Computed values

RPBE//rev-vdW-DF2 run on the reaction CHNH2* → CNH2* + H* on Al-terminated θ-CuAl2(001) finished: activation barrier relative to the adsorbed reactant = 1.66 eV
r2SCAN with semicore states run on non-crystalline InGaZnO4, In atom (bonded to 5 O at 2.09 to 2.22 Å), quenched structure 5, no defects (remark: such values missed their lab check, which had only other elements; a learned potential made the glass) finished: ¹¹⁵In quadrupolar coupling constant C_Q = 301 MHz
rev-vdW-DF2 run on an adlayer of NH on Ru(0001), 1.02 nm² cell finished: Φ at 13.8 adsorbates per nm² = 1.98 eV, layer-averaged Bader charge of the adsorbates at a surface density of 13.8 nm⁻² = -0.63 e, Φ at 15.7 adsorbates per nm² = 1.84 eV, layer-averaged Bader charge of the adsorbates at a surface density of 15.7 nm⁻² = -0.62 e
r2SCAN+rVV10 run on amorphous MoO3 with 4.1 OH per nm² (a model of molybdenum's native oxide), reaction Ru(EtCp)2 → C14H17Ru* + H* (by C-H scission; Ru(EtCp)2 = bis(ethylcyclopentadienyl)ruthenium), 1.46 nm² cell (remark: not checked against measurements; one patch of a glass that a learned potential made) finished: reaction energy from the separated reactants to the adsorbed products = -1.27 eV
r2SCAN+rVV10//rev-vdW-DF2 run on the reaction Mo(Cp)* + H* → Mo* + CpH* on Si-terminated hexagonal MoSi2(10-11) (remark: this method puts whole depositions too far uphill) finished: ΔE_rxn (species adsorbed separately) = 2.20 eV
DFT-r2SCAN run on a Si dangling bond (backed by three Si) near the interface of HfSiO4 on Si(001), 0.5 Å into the Si from interface 2, the lower (001) face of Si against HfSiO4, total charge +1, reaction: Si-H + H on an anion → bare Si + H2 (remark: one path at one site in one model; the H2 is bound to the site; the same calculation in HSE06 missed its lab check) finished: transition-state energy relative to the isolated neutral dangling bond, gas-phase H2 and a hole at the Si valence-band maximum = 0.13 eV
r2SCAN with spin–orbit coupling run on TaGa3 (space group I4/mmm), r2SCAN structure finished: average carrier speed at the Fermi level = 4.79 ×10⁵ m/s
r2SCAN+rVV10 run on Ti(OMe)4 adsorbed on bare cubic TaN(100), distorted, coverage 0.65 per nm², intact (remark: the thin slab distorts; the surface is metastable, as it has a lower form) finished: closest bonding distance of adsorbate O to surface Ta = 2.10 angstrom, closest bonding distance of adsorbate Ti to surface N = 1.97 angstrom, largest Ti-O bond length change upon adsorption = 0.261 angstrom, largest C-O bond length change upon adsorption = 0.017 angstrom
RPBE//rev-vdW-DF2 run on HCO(ads) → CH(ads) + O(ads) on Si-terminated PtSi(011) (axes b < a < c) (remark: not checked against measurements; the surface itself rearranges) finished: ΔE_rxn (species adsorbed separately) = 0.19 eV
PBEsol ΔSCF on r2SCAN+rVV10 geometries run on hydroxylated (-111) surface of monoclinic HfO2 with 2.3 terminal and 2.3 bridging OH groups per nm², Cl atom (bonded to Ta, and to Hf of the surface; Cl-Ta 2.53 Å, Cl-surface Hf 2.89 Å) of intact adsorbed TaCl5, θ = 0.76 nm⁻² (remark: its lab check passed, but had no case like this; a bond of the surface opens) finished: chlorine 2p3/2 ionisation energy referred to the adsorbate-free surface's vacuum level after calibration against a single measured line = 203.77 eV
RPBE//rev-vdW-DF2 run on reaction AlH(acac)* → Al(acac)* + H* on Al-terminated RuAl(100), acac: acetylacetonate (remark: this method puts whole depositions too far uphill) finished: ΔE_rxn (species adsorbed separately) = 0.62 eV
DFT-r2SCAN run on near-interface trivalent silicon (two N back bonds, one O back bond), Si4O5N2 on Si(001), 1.9 Å into the amorphous Si4O5N2 from interface 1, total charge 0, reaction: Si• + HF → Si-F + H (remark: one path at one site in one model; the bonds that change differ from those named; the released atom ends up bonded, not free; may include a change elsewhere in the stack; only H's modes are counted; not checked against measurements) finished: zero-point energy of the transition state minus that of the reactant state, with hydrogen = -0.168 eV, ΔE_ZPE‡ (forward, D) = -0.119 eV, ΔZPE of the reverse barrier with hydrogen = -0.077 eV, zero-point vibrational energy correction to the reverse activation barrier, deuterium isotope = -0.055 eV, zero-point energy correction to the reaction energy, with hydrogen = -0.090 eV, ZPE correction to the reaction energy (D) = -0.064 eV